crystal	symmetry	functional	calculated electronic band gap [eV]
RbAu	Cmcm	HSE06 hybrid DFT	0.29
AlTaWO7	P21/c	r2SCAN+rVV10	2.91
HgNb<sub>2</sub>O<sub>6</sub>	Pbcn	HSE06 hybrid DFT	4.35
In<sub>2</sub>V<sub>2</sub>Te<sub>5</sub>	P6<sub>3</sub>/mmc	r2SCAN+rVV10	0.63
Li<sub>22</sub>Cu<sub>4</sub>O<sub>13</sub>	C2/m	HSE06 hybrid DFT	3.30
CaSO<sub>4</sub>	P2<sub>1</sub>3	DD-r2SCANH	10.37
RhSbO<sub>3</sub>(TeO<sub>3</sub>)	P1	r2SCAN+rVV10	0.71
Sr<sub>3</sub>CaH<sub>6</sub>F<sub>2</sub>	Pm	HSE06 hybrid DFT	4.72
orthorhombic ZnSnN<sub>2</sub>	Pna2<sub>1</sub>	an optimally tuned hybrid with spin-orbit coupling	1.26
CsAg	Pm-3m	HSE06 hybrid DFT	0.00
Cu<sub>5</sub>C<sub>2</sub>S	P3	r2SCAN meta-GGA	0.00
Nb2VO6	Pbcn	r2SCAN+U	0.91
Cu3HfO5	P21	r2SCAN meta-GGA	0.69
trigonal YMn3O5	P3m1	HSE06 hybrid DFT	1.72
InTa2N2	I4/mmm	r2SCAN meta-GGA	0.00
Mn<sub>2</sub>FeGa<sub>7</sub>N<sub>10</sub>	P-4m2	GGA-PBEsol	0.00
MnCoAl	P4mm	r2SCAN meta-GGA	0.00
KNi<sub>5</sub>Cu<sub>3</sub>	P6<sub>3</sub>/mmc	r2SCAN meta-GGA	0.00
Ba2RuO6	Amm2	r2SCAN meta-GGA	0.00
CoNi5Al2	Amm2	r2SCAN meta-GGA	0.00
AgGaSiO<sub>5</sub>	P1	r2SCAN meta-GGA	0.34
rutile-type PdF<sub>2</sub>	-	HSE06 hybrid DFT	3.23
CaLaNi<sub>6</sub>Cu<sub>4</sub>	P6/mmm	GGA-PBEsol	0.00
LaPtSb	F-43m	HSE06 hybrid DFT	0.78
Ge<sub>5</sub>OSe<sub>4</sub>	P2<sub>1</sub>/m	r2SCAN+rVV10	0.00
wolframite-type MnMoO<sub>4</sub>	-	r2SCAN meta-GGA	1.21
Ag<sub>2</sub>CdO<sub>4</sub>	I4<sub>1</sub>/a	HSE06 hybrid DFT	2.15
ScMgCu<sub>4</sub>	F-43m	r2SCAN meta-GGA	0.00
Ag2MnCO2F6	C2/m	HSE06 hybrid DFT	3.02
HgGa6SnAs8	F-43m	r2SCAN+rVV10	0.00
Ni<sub>2</sub>SiS<sub>4</sub>	Fd-3m	HSE06 hybrid DFT	1.92
Ba<sub>5</sub>(BO<sub>3</sub>)<sub>3</sub>Cl	C222<sub>1</sub>	G0W0 with spin-orbit coupling	6.22